Computed values

formula & symmetry & system & functional & remark & result \\
\hline
Ni2Al3 & P-3m1 & Sn on Ni's site & RPBE on r2SCAN geometries & not checked against measurements & heat of solution of tin (references: bulk Sn and bulk Ni) 2.97 eV \\
wurtzite-structure AlN containing 8.33 at.% calcium and 8.33 at.% hafnium relative to total cations & - & (0001) film under 0% biaxial strain, one quasirandom Al$_{40}$Ca$_{4}$Hf$_{4}$N$_{48}$ supercell, lowest of the unconstrained polarization-reversal paths found, 48 f.u. reversed & PBEsol & not checked against measurements & energy barrier for polarization reversal 71.1 meV per formula unit \\